Ti3Pd3Ge2Si [P-62m]
functional: DFT (PBEsol)
elastic constant C33: 219.2 GPa
elastic constant C44: 97.02 GPa
Poisson's ratio (Hill average): 0.306
longitudinal speed of sound in a polycrystal: 5.929 km/s
transverse speed of sound in a polycrystal: 3.133 km/s
elastic Debye temperature: 423.5 K

Ag4Sn [I4/m]
functional: DFT (PBEsol)
elastic constant C33: 126.7 GPa
elastic constant C44: 39.61 GPa
Poisson's ratio (Hill average): 0.382
longitudinal speed of sound in a polycrystal: 3.710 km/s
transverse speed of sound in a polycrystal: 1.621 km/s
elastic Debye temperature: 208.7 K

Sc2Ni3Si [P63/mmc]
functional: DFT (PBEsol)
elastic constant C33: 304.1 GPa
elastic constant C44: 59.84 GPa
Poisson's ratio (Hill average): 0.274
longitudinal speed of sound in a polycrystal: 6.662 km/s
transverse speed of sound in a polycrystal: 3.717 km/s
elastic Debye temperature: 518.6 K

Hf2VC3 [I4/mmm]
functional: DFT (PBEsol)
elastic constant C33: 580.8 GPa
elastic constant C44: 171.8 GPa
Poisson's ratio (Hill average): 0.204
longitudinal speed of sound in a polycrystal: 6.824 km/s
transverse speed of sound in a polycrystal: 4.160 km/s
elastic Debye temperature: 612.3 K

BaBrI [P-62m]
functional: AM05
elastic constant C33: 39.27 GPa
elastic constant C44: 16.35 GPa
Poisson's ratio (Hill average): 0.289
longitudinal speed of sound in a polycrystal: 2.982 km/s
transverse speed of sound in a polycrystal: 1.624 km/s
elastic Debye temperature: 162.1 K

TaMo8 [I4/mmm]
functional: DFT (PBEsol)
elastic constant C33: 486.0 GPa
elastic constant C44: 105.7 GPa
Poisson's ratio (Hill average): 0.302
longitudinal speed of sound in a polycrystal: 6.251 km/s
transverse speed of sound in a polycrystal: 3.330 km/s
elastic Debye temperature: 443.8 K

ZnIn2Se4 [P-42m]
functional: DFT (PBEsol)
elastic constant C33: 54.11 GPa
elastic constant C44: 29.37 GPa
Poisson's ratio (Hill average): 0.276
longitudinal speed of sound in a polycrystal: 3.470 km/s
transverse speed of sound in a polycrystal: 1.931 km/s
elastic Debye temperature: 214.6 K

Ti2MoGe2 [P4/mbm]
functional: DFT (PBEsol)
elastic constant C33: 239.1 GPa
elastic constant C44: 119.2 GPa
Poisson's ratio (Hill average): 0.275
longitudinal speed of sound in a polycrystal: 6.318 km/s
transverse speed of sound in a polycrystal: 3.520 km/s
elastic Debye temperature: 470.6 K